First-principles data

DFT (r2SCAN) gives Ti₃C [P6₃/mmc] a formation enthalpy of -0.5 eV atom⁻¹. DFT (r2SCAN) gives In2Ti2VS6 [P-31m] a formation enthalpy of -1.2 eV atom⁻¹. DFT (r2SCAN) gives Ca₄HfAs₄ [C2/c] a formation enthalpy of -1.3 eV atom⁻¹. r²SCAN+U gives Ni₂WO₆ [Pbcn] a formation enthalpy of -1.4 eV atom⁻¹. r²SCAN+rVV10 gives CoSc2Se4 [Fd-3m] a formation enthalpy of -1.5 eV atom⁻¹. Experiment gives MnAl (phase not stated) a formation enthalpy of -43.4 kJ/mol. DFT (r2SCAN) predicts that tau-manganese aluminum [P4/mmm] has a formation enthalpy of -0.3 eV atom⁻¹. DFT (r2SCAN) gives CoNiCu3 [R3m] a formation enthalpy of 0.0 eV atom⁻¹. DFT (r2SCAN) predicts that OsRe₃O₈ [Immm] has a formation enthalpy of -1.4 eV atom⁻¹. r²SCAN+U gives LiCo(PO4)(OH) [P-1] a formation enthalpy of -2.0 eV atom⁻¹. DFT (r2SCAN) predicts that Fe₆Pd [C2/m] has a formation enthalpy of 0.0 eV atom⁻¹. r²SCAN+U gives CaTiF₄ [R-3m] a formation enthalpy of -3.8 eV atom⁻¹. DFT (r2SCAN) predicts that TiNbCrMnNi [Pm] has a formation enthalpy of -0.1 eV atom⁻¹. r²SCAN+U+rVV10 predicts that NdNi2SbO6 [P63/m] has a formation enthalpy of -2.0 eV atom⁻¹. r²SCAN+rVV10 gives Sn3N2 [P-3m1] a formation enthalpy of 0.1 eV atom⁻¹. DFT (PBEsol) predicts that MgVMo3N6 [P-6c2] has a formation enthalpy of -0.9 eV atom⁻¹. r²SCAN+U predicts that In₂CrO₃ [C2/m] has a formation enthalpy of -1.6 eV atom⁻¹. r²SCAN+rVV10 gives ErH₂(BH₄) [Pmmn] a formation enthalpy of -0.4 eV atom⁻¹. DFT (r2SCAN) gives CaMg₃Zn₂P₄ [P-3m1] a formation enthalpy of -0.8 eV atom⁻¹. DFT (r2SCAN) gives Cr₆TeO₁₂ [R-3] a formation enthalpy of -2.0 eV atom⁻¹. r²SCAN+U predicts that MnScAlO4 [R3m] has a formation enthalpy of -3.2 eV atom⁻¹. r²SCAN+U gives Cs₂Cu₃AuF₁₁ [P1] a formation enthalpy of -2.0 eV atom⁻¹. r²SCAN+U+rVV10 predicts that NiCoSnO₅ [P-1] has a formation enthalpy of -1.3 eV atom⁻¹. DFT (r2SCAN) predicts that OsNbO₄ [Pnc2] has a formation enthalpy of -2.0 eV atom⁻¹. r²SCAN+rVV10 gives La₂Yb₂Te₅ [P2₁/m] a formation enthalpy of -1.8 eV atom⁻¹.